First-principles data

Cu2Cd3Br8 (C2/m)
functional: r2SCAN+rVV10
exfoliation energy: 14.2 meV/Å²
exfoliation energy: 60 meV/atom
layer ionisation energy: 5.89 eV
layer electron affinity: 3.64 eV
layer thickness between outermost nuclei: 3.26 Å

LaAuTeS (R-3m)
functional: r2SCAN+rVV10
exfoliation energy: 20.5 meV/Å²
exfoliation energy: 48 meV/atom
exfoliation energy from a better stacking: 26.1 meV/Å²
layer work function: 4.98 eV
layer thickness between outermost nuclei: 8.70 Å

Ca2(O2)Br2 (C2/m)
functional: r2SCAN+rVV10
exfoliation energy: 12.1 meV/Å²
exfoliation energy: 28 meV/atom
layer ionisation energy: 7.77 eV
layer electron affinity: 4.42 eV

CrS2 (R3m)
functional: r2SCAN+rVV10
exfoliation energy: 22.1 meV/Å²
exfoliation energy: 62 meV/atom
layer ionisation energy: 6.35 eV
layer electron affinity: 5.55 eV

InGa2PaCl8 (P2/m)
functional: r2SCAN+rVV10
exfoliation energy: 9.7 meV/Å²
exfoliation energy: 57 meV/atom
layer ionisation energy: 6.46 eV
layer electron affinity: 5.22 eV

AuTe2F (Cm)
functional: r2SCAN+rVV10
exfoliation energy: 29.0 meV/Å²
exfoliation energy: 133 meV/atom
layer step in vacuum level: 1.37 eV
layer thickness between outermost nuclei: 3.67 Å

EuOBr (P4/nmm)
functional: r2SCAN+rVV10
exfoliation energy: 19.4 meV/Å²
exfoliation energy: 49 meV/atom
layer work function: 7.03 eV
layer net moment: 6 μB per formula unit

BiOCl (P4/nmm)
functional: r2SCAN+rVV10
exfoliation energy: 25.6 meV/Å²
exfoliation energy: 64 meV/atom
layer ionisation energy: 7.71 eV

Ca2AgSi (R3m)
functional: r2SCAN+rVV10
exfoliation energy: 50.1 meV/Å²
exfoliation energy: 206 meV/atom
layer states at Fermi level: 0.58 per eV per atom
layer work function: 2.82 eV
layer net moment: 0.45 μB per formula unit

Ba7SrAu3 (P3m1)
functional: r2SCAN+rVV10
exfoliation energy: 33.5 meV/Å²
exfoliation energy: 227 meV/atom
exfoliation energy from a better stacking: 34.8 meV/Å²
layer states at Fermi level: 0.93 per eV per atom
layer work function: 2.47 eV

CeGdGa2I2 (P3m1)
functional: r2SCAN+rVV10
exfoliation energy: 14.3 meV/Å²
exfoliation energy: 37 meV/atom
layer step in vacuum level: 0.02 eV
layer thickness between outermost nuclei: 8.27 Å

TaSe (R-3m)
functional: r2SCAN+rVV10
exfoliation energy: 24.2 meV/Å²
exfoliation energy: 58 meV/atom
layer states at Fermi level: 0.35 per eV per atom
layer work function: 4.94 eV
layer thickness between outermost nuclei: 5.61 Å